Computed values

LaFe2GeC [Cmcm] was studied in r²SCAN, where its elastic constant (C44) equals 53.2 GPa, its elastic constant (C55) equals 87.4 GPa and its elastic constant (C66) equals 60.0 GPa. Within r2SCAN+U, CaTiMo(PO4)3 [R3c] is found to have an elastic constant (C11) of 197 GPa, an elastic constant (C12) of 98.7 GPa, an elastic constant (C13) of 92.9 GPa, an elastic constant (C33) of 179 GPa, an elastic constant (C44) of 59.2 GPa and an elastic constant (C14) of -3.6 GPa. rhombohedral AgIn(SO4)2 [#148] was studied in r²SCAN, where its elastic constant (C15) equals 1.5 GPa. Within r²SCAN, YNi4Pt [Cmmm] is found to have an elastic constant (C11) of 265 GPa, an elastic constant (C12) of 127 GPa, an elastic constant (C13) of 110 GPa, an elastic constant (C22) of 280 GPa, an elastic constant (C23) of 110 GPa and an elastic constant (C33) of 330 GPa. monoclinic Zr5CS5 [#12] was studied in r²SCAN, where its elastic constant (C11) equals 200 GPa, its elastic constant (C12) equals 34.7 GPa, its elastic constant (C13) equals 59.4 GPa, its elastic constant (C22) equals 301 GPa, its elastic constant (C23) equals 35.4 GPa and its elastic constant (C33) equals 204 GPa. monoclinic Ca11Al14O32 [#5] was studied in r²SCAN, where its elastic constant (C11) equals 161 GPa, its elastic constant (C12) equals 64.3 GPa, its elastic constant (C13) equals 68.1 GPa, its elastic constant (C22) equals 172 GPa, its elastic constant (C23) equals 58.6 GPa and its elastic constant (C33) equals 165 GPa. Within r2SCAN+U, orthorhombic SrMg14FeO16 [#47] is found to have an elastic constant (C44) of 132 GPa, an elastic constant (C55) of 118 GPa and an elastic constant (C66) of 127 GPa. rhombohedral calcium metastannate (CaSnO3) [#148] was studied in r²SCAN, where its elastic constant (C11) equals 254 GPa, its elastic constant (C12) equals 128 GPa, its elastic constant (C13) equals 81.3 GPa, its elastic constant (C33) equals 184 GPa, its elastic constant (C44) equals 60.4 GPa and its elastic constant (C14) equals 6.3 GPa. Within r²SCAN, La5TaN6 [C2/m] is found to have an elastic constant (C44) of 75.6 GPa, an elastic constant (C55) of 81.0 GPa, an elastic constant (C66) of 67.9 GPa, an elastic constant (C15) of 6.7 GPa, an elastic constant (C25) of -7.3 GPa and an elastic constant (C35) of 0.6 GPa. ScPd [Pnma] was studied in r²SCAN, where its elastic constant (C11) equals 112 GPa, its elastic constant (C12) equals 90.6 GPa, its elastic constant (C13) equals 86.7 GPa, its elastic constant (C22) equals 172 GPa, its elastic constant (C23) equals 102 GPa and its elastic constant (C33) equals 159 GPa. orthorhombic Na2CaHgSb2 [#26] was studied in r2SCAN+rVV10, where its elastic constant (C11) equals 73.5 GPa, its elastic constant (C12) equals 22.9 GPa, its elastic constant (C13) equals 18.6 GPa, its elastic constant (C22) equals 61.4 GPa, its elastic constant (C23) equals 19.1 GPa and its elastic constant (C33) equals 60.2 GPa. Within r²SCAN, stannite Cu2CdSnSe4 [I-42m] is found to have an elastic constant (C11) of 78.2 GPa, an elastic constant (C12) of 52.5 GPa, an elastic constant (C13) of 51.2 GPa, an elastic constant (C33) of 76.8 GPa, an elastic constant (C44) of 30.3 GPa and an elastic constant (C66) of 32.7 GPa. Within r2SCAN+rVV10, orthorhombic SnGe4Te5 [#71] is found to have an elastic constant (C44) of 10.6 GPa, an elastic constant (C55) of 79.2 GPa and an elastic constant (C66) of 27.0 GPa. Within r²SCAN, monoclinic lutetium tungstate (Lu2W3O12) [#15] is found to have an elastic constant (C44) of 39.8 GPa, an elastic constant (C55) of 35.5 GPa, an elastic constant (C66) of 42.8 GPa, an elastic constant (C15) of 4.3 GPa, an elastic constant (C25) of 6.4 GPa and an elastic constant (C35) of -16.4 GPa. Within r2SCAN+rVV10, tetragonal Cu2InAlTe4 [#82] is found to have an elastic constant (C11) of 75.9 GPa, an elastic constant (C12) of 45.1 GPa, an elastic constant (C13) of 45.2 GPa, an elastic constant (C33) of 74.5 GPa, an elastic constant (C44) of 32.6 GPa and an elastic constant (C66) of 32.6 GPa. orthorhombic DySnGe [#63] was studied in r²SCAN, where its elastic constant (C11) equals 139 GPa, its elastic constant (C12) equals 50.0 GPa, its elastic constant (C13) equals 62.0 GPa, its elastic constant (C22) equals 85.6 GPa, its elastic constant (C23) equals 42.9 GPa and its elastic constant (C33) equals 143 GPa.